A C atom (bonded to 3 H and C) of intact adsorbed Pt(MeCp)Me3 on InGaZnO4 (amorphous, bare surface) (at a coverage of 0.86/nm²) was studied in r2SCAN on r2SCAN+rVV10 geometries (remark: one small patch, and a learned potential made the glass), where its Q_Bader of C (ground state) equals 0.03 e, its q_Bader(C) with the core hole (hole charge included) equals -1.11 e and its Bader electron gain ΔN of the adsorbate in response to core ionization (overestimates the transferred charge) equals 0.09.